Formula & Symmetry & System & Theory & Remark & Result \\
\hline
ZnInGaO4 & R3m & interstitial Fe, ordered model, charge +3, 5 unpaired electrons, no free-carrier scattering, 1e20 defects/cm³, averaged over directions & PBEsol (partly with r2SCAN force constants) + T-matrix and Boltzmann transport & the same calculation in r2SCAN missed its lab check on dopants that give free carriers; the defect's scattering is probably a little low; leaves out scattering by the defect's spin or reorientation; the real, disordered material conducts heat much less well & phonon thermal conductivity at 300 K with mean free paths limited to 20 nm by boundary scattering 3.98 W/m-K; phonon thermal conductivity at 300 K with mean free paths limited to 100 nm by boundary scattering 6.01 W/m-K; phonon thermal conductivity at 300 K with mean free paths limited to 1000 nm by boundary scattering 9.73 W/m-K \\
gas-phase reaction BCl2(NHiPr) → BCl2 + NHiPr & - & - & r2SCAN-D4//PBE0-D3(BJ) & not checked against measurements & bond dissociation enthalpy (BDE) at 298 K 514.5 kJ/mol \\
bare copper(111) & - & reaction [C5H4N]* + Hf(OtBu)4 → OtBu* + [C5H4N]Hf(OtBu)3* (Hf(OtBu)4 = tetrakis(tert-butoxo)hafnium) at a full inhibitor layer of pyridine (bound by pyridine → C5H4N* + ½ H2; 4.7 per nm²), 1.48 nm² supercell, gas pressure 10 Pa & transition-state theory on r2SCAN+rVV10 & not checked against measurements; a surface atom is drawn up, over an unknown barrier; from a constrained structure, not a true saddle; with estimated vibrations & log10 A (s⁻¹), reaction from the adsorbed state, 250 °C 12.7; log10 of the forward rate constant from the adsorbed state (s⁻¹) at 250 °C -31.8 \\
gaseous PdCp(allyl)⁺ & - & cation of: (allyl)(cyclopentadienyl)palladium & ωB97M-V//ωB97X-D3(BJ) & - & spin multiplicity of the ground state 2 \\
α-cristobalite SiO2(101) with 4.9 Q³ silanols/nm² & - & surface O atom (bonded to H and Si, and to Ru of the adsorbate; level with the adsorbate-free surface's top heavy atom) beside the adsorbed product of the step O-H* + RuCp2 → O-Ru(C5H5)* + CpH, adsorption density 0.61 nm⁻² & PBEsol ΔSCF on r2SCAN+rVV10 geometries & its lab check passed, but had no case like this; the product may have lower forms & oxygen 1s ionisation energy referred to the adsorbate-free surface's vacuum level after calibration against a single measured line 539.19 eV; XPS chemical shift of O 1s from the substrate component 1.25 eV \\
CuAl2 & #140 & He_i diffusion, highest saddle point along the three-dimensional migration path, He adjacent to 4 Al and 2 Cu & r2SCAN & - & lower local-mode energy ħω_⊥ of helium transverse to the path (frozen host) 48 meV; higher He vibrational frequency ħω normal to the jump path in a rigid host lattice 64 meV \\
α-AlF3 & #167 & substitutional molybdenum on the aluminum site & r2SCAN with HSE06 band edges & such peaks were too low in GaN & emission maximum assuming radiative electron capture by a center of charge +1 4.49 eV \\
gas-phase ion-pair formation e⁻ + MoCp2F → MoCpF⁺ + Cp⁻ + e⁻ & - & - & r2SCAN-D4//ωB97X-D3(BJ) & not checked against measurements & thermodynamic threshold energy at 0 K 8.14 eV \\
the gas-phase reaction SiCl2(OH2) → SiCl2 + H2O & - & - & ωB97M-V//PBE0-D3(BJ) in PySCF & not checked against measurements & bond dissociation enthalpy (BDE) at 298 K 48.5 kJ/mol \\
amorphous SiO2 between TiN(001) electrodes with 1.7 more O per nm² & - & Si atom (bonded to 2 O at 1.63 to 1.73 Å, 1 C at 1.74 Å and 1 N at 1.83 Å; bonded to the added C; 1.9 Å into the amorphous SiO2 from the electrode's outer plane) at C on O's site (2.7 Å into the amorphous SiO2 from the electrode's outer plane) in a stack & LAK ΔSCF on r2SCAN geometries & atoms' shifts narrowly missed their lab check; one small model of the interface; atoms move off their sites; the frozen core made Si's shifts 12% too large in test molecules & change in the same atom's Si 2p binding energy on introducing the defect -1.45 eV \\
CoSi2 & #225 & free-standing 0.61 nm thick (111) film, 6 atomic layers, Si termination top and bottom, bulk-truncated d_12(Si–Co) = 0.77 Å, ordered N adatoms (8.2 nm⁻²) on the top face only & RPBE on rescaled r2SCAN geometries & not checked against measurements & surface binding energy per adsorbed N atom with respect to ½ N2 (negative if favourable, not ZPE-corrected) 1.58 eV \\
the gas-phase reaction RhH(PF3)4 → RhH(PF3)3 + PF3 & - & - & RPBE//PBE0-D3(BJ) & not checked against measurements & Δ_rH(298 K) 77.3 kJ/mol \\
SiHF2(ads) → SiHF(ads) + F(ads) on the Rh(111) surface & - & - & optB88-vdW//rev-vdW-DF2 & the same calculation in rev-vdW-DF2 missed its lab check & activation energy from the adsorbed reactant 1.29 eV \\
isolated system of one neutral arsenic atom and one neutral rhenium atom & - & ΔE = E_pair − ΣE_atom, lowest electronic state identified & scalar-relativistic MP2 & not checked against measurements; lacks spin-orbit coupling, which matters here & interaction potential at an internuclear distance of 1.6 Å 9.812 eV; interaction potential at an internuclear distance of 1.8 Å 1.104 eV; interaction potential at an internuclear distance of 2 Å -1.555 eV; interaction potential at an internuclear distance of 2.2 Å -2.218 eV \\
Au & - & Vac_Au-mediated Ti_Au diffusion, path: the lowest for long-range travel & r2SCAN & - & barrier height for migration 1.02 eV \\
hydroxylated m-ZrO2(-111), bridging OH coverage 4.5 nm⁻² & - & MoO2Cl2 adsorbed on a full inhibitor layer of trimethoxy(propyl)silane (bound by Si(nPr)(OMe)3 + H* → SiC5H13O2* + CH4O; 2.3 per nm²), less one molecule per cell,, lateral cell area: 1.33 nm² & ωB97M-V//r2SCAN+rVV10 & not checked against measurements & E_ads of the molecule (negative = bound) -2.65 eV \\